HSE06 hybrid DFT gives NaSnGaF<sub>6</sub> in P3 a calculated bandgap of 5.50 eV.
DFT (PBEsol) predicts that AgHg<sub>2</sub>AlTe<sub>4</sub> in I-42m (at 1.5 GPa) (remark: without LO-TO splitting) has a highest Γ-point phonon frequency of 308 cm^-1.
AM05 predicts that AgInGa in Ima2 (remark: doubtful: it includes the strain energy of another functional's geometry) has a formation energy of -0.01 eV per atom.
PET-MAD-S 1.6 (machine-learned potential) predicts that PbMg4Te2Se3 in Cm has a formation energy of -1.10 eV per atom.